Calculated properties

* GaPSiS [No. 156]: r2SCAN+D3(BJ) unit-cell edge length a 3.549 Å, cell length c 7.712 Å, calculated density 3.175 g/cm^3, mean nearest-neighbour distance 2.292 Å